Computed values

Calculations on a substitutional bromine impurity at the chlorine site in KClF6 (space group R-3) (substitution level 1/4) with LAK (remark: doubtful: it includes the strain energy of another functional's geometry) yield a substitution energy E_sub of -2.79 eV.
Calculations on a substitutional indium impurity at the iridium site in A15 Mo3Ir (substitution level 1/8) with r²SCAN+SOC yield an electronic density of states near the Fermi level (within about 0.4 eV) of 0.974 states/eV per atom.